SevenNet-0 (machine-learned potential) gives the trigonal AuLi₂Mg₃ (10-10) surface (space group P-3m1) (16.1 Å thin film) a γ_surf of 0.6 J m-2. MACE-MPA-0 (machine-learned potential) predicts that the (110) surface of L10 IrV (space group P4/mmm) (7.7 Å film) has a γ_surf of 2.9 J m-2. LDA gives the trigonal ordered CdS₀.₅Se₀.₅ (11-20) surface (space group P3m1) (8.4 Å thin film) (remark: doubtful: it includes the strain energy of another functional's geometry) a γ_surf of 0.4 J m-2. PBE gives the hexagonal AgCo (11-20) surface (space group P-6m2) (6.8 Å thin film) a γ_surf of 1.0 J m-2. PET-MAD-S 1.6 (machine-learned potential) predicts that the rhombohedral AgAl (11-20) surface (space group R-3m) (7.3 Å thin film) has a γ_surf of 1.1 J m-2. MACE-MPA-0 (machine-learned potential) predicts that the (111) surface of Cu2O (space group Pn-3m) (7.3 Å film) has a γ_surf of 0.8 J m-2. LDA gives a (110)-oriented surface of tetrataenite (FeNi) (7.0 Å thin film) (remark: doubtful: it includes the strain energy of another functional's geometry) a γ_surf of 3.3 J m-2. PET-OMAD-S (machine-learned potential) predicts that the (11-20) surface of MgZnO2 (space group R3m) (9.8 Å film) has a γ_surf of 1.2 J m-2. MS2 predicts that the rhombohedral CNTaZr (11-20) surface (space group R3m) (9.6 Å thin film) (remark: doubtful: it includes the strain energy of another functional's geometry) has a γ_surf of 3.0 J m-2. PBEsol predicts that the trigonal ordered W₀.₅Mo₀.₅N (11-20) surface (space group P3m1) (7.3 Å thin film) has a γ_surf of 1.6 J m-2. PW91 gives the orthorhombic CoPtSi₂ (100) surface (space group Pmn2₁) (5.1 Å thin film) (remark: doubtful: it includes the strain energy of another functional's geometry) a γ_surf of 2.0 J m-2. PBEsol gives the (100) surface of FeNbO4 (space group Cmmm) (6.5 Å film) (remark: not the ground state) a γ_surf of 1.0 J m-2. PET-MAD-S 1.6 (machine-learned potential) predicts that the (10-10) surface of Ti2Ga (space group P63/mmc) (7.7 Å film) has a γ_surf of 2.3 J m-2. r2SCAN predicts that the (10-10) surface of C14 ScMn2 (space group P63/mmc) (8.4 Å film) (remark: doubtful: it includes the strain energy of another functional's geometry) has a γ_surf of 2.0 J m-2. PBEsol gives the orthorhombic S₄SnTi (110) surface (space group Imma) (7.5 Å thin film) a γ_surf of 0.4 J m-2. MACE-MPA-0 (machine-learned potential) predicts that the orthorhombic AuCoGe₂Ti₂ (100) surface (space group Pmn2₁) (3.8 Å thin film) has a γ_surf of 1.4 J m-2. PBEsol predicts that the hexagonal ordered Ta₀.₅Nb₀.₅C (11-20) surface (space group P-6m2) (3.7 Å thin film) has a γ_surf of 2.4 J m-2. PBEsol+D3 predicts that the (001) surface of rock-salt ZnO (space group Fm-3m) (6.5 Å film) has a γ_surf of 1.4 J m-2. PBEsol predicts that the rhombohedral Mo₂N (11-20) surface (space group R-3m) (5.8 Å thin film) (remark: doubtful: it includes the strain energy of another functional's geometry) has a γ_surf of 2.9 J m-2. PBEsol gives the orthorhombic O₃PdSr₂ (010) surface (space group Immm) (6.0 Å thin film) a γ_surf of 1.2 J m-2. r2SCAN predicts that the monoclinic Mo₃TaW (010) surface (space group Cm) (6.7 Å thin film) (remark: doubtful: it includes the strain energy of another functional's geometry) has a γ_surf of 3.2 J m-2. MACE-MPA-0 (machine-learned potential) predicts that the rhombohedral MgSSeZn (11-20) surface (space group R3m) (8.0 Å thin film) has a γ_surf of 0.4 J m-2. MACE-MPA-0+D3(BJ) (machine-learned potential) predicts that the zinc-blende SeZn (110) surface (space group F-43m) (8.0 Å thin film) has a γ_surf of 0.6 J m-2. In experiments on it, the surface energy is 0.6 J/m² ((110) face, fracture energy, fracture experiments). PBE gives the rhombohedral CoOPdSe (11-20) surface (space group R3m) (7.9 Å thin film) a γ_surf of 0.4 J m-2. RPBE predicts that the tetragonal AgInNi (100) surface (space group I4mm) (9.4 Å thin film) has a γ_surf of 0.7 J m-2. PBE+D4 predicts that the (110) surface of Li3Ag2 (space group P4/mmm) (6.7 Å film) (remark: doubtful: it includes the strain energy of another functional's geometry) has a γ_surf of 0.8 J m-2. PBEsol predicts that the rhombohedral ordered AlP₀.₅As₀.₅ (11-20) surface (space group R3m) (9.9 Å thin film) has a γ_surf of 0.9 J m-2. PBEsol gives the 1T-PdTe₂ (10-10) surface (10.5 Å thin film) a γ_surf of 0.5 J m-2. PET-MAD-S 1.6 (machine-learned potential) predicts that the (111) surface of LuGa3 (space group Pm-3m) (7.2 Å film) has a γ_surf of 1.1 J m-2. PBEsol predicts that the (10-10) surface of LiTlGe (space group P63mc) (3.9 Å film) has a γ_surf of 0.8 J m-2. MACE-MPA-0 (machine-learned potential) gives the (010) surface of orthorhombic NiGe (space group Pnma) (5.2 Å film) a γ_surf of 1.4 J m-2. LDA gives the (11-20) surface of LiCaGaAs2 (space group P3m1) (8.3 Å film) (remark: doubtful: it includes the strain energy of another functional's geometry) a γ_surf of 0.8 J m-2.